DFT results

DFT (r2SCAN) predicts that As$_{2}$BaIrRu (I$\bar{4}$m2, #119) has a phonon-limited basal-plane resistivity at 300 K of 37.26 μΩ cm, a ρ$_{ph}$(300 K) along c of 92.29 μΩ cm, an electron-phonon mass enhancement parameter λ of 0.422 and a conduction-electron mean free path at 300 K of 5.015 nm. DFT (r2SCAN) predicts that Ga$_{4}$Ti$_{2}$Zr (I4/mmm, #139) has a phonon-limited basal-plane resistivity at 300 K of 49.43 μΩ cm, a ρ$_{ph}$(300 K) along c of 22.13 μΩ cm, an electron-phonon mass enhancement parameter λ of 0.443 and a conduction-electron mean free path at 300 K of 4.079 nm. DFT (r2SCAN) gives PdTeY$_{2}$ (R3m, #160) a phonon-limited basal-plane resistivity at 300 K of 57.87 μΩ cm, a ρ$_{ph}$(300 K) along c of 99.22 μΩ cm, an electron-phonon mass enhancement parameter λ of 0.304 and a conduction-electron mean free path at 300 K of 7.015 nm. DFT (PBEsol) predicts that LaSiZn (I$\bar{4}$m2, #119) (lattice fixed to that of LaAuSi) has a phonon-limited basal-plane resistivity at 300 K of 122.0 μΩ cm, a ρ$_{ph}$(300 K) along c of 98.59 μΩ cm, an electron-phonon mass enhancement parameter λ of 0.890 and a conduction-electron mean free path at 300 K of 3.344 nm.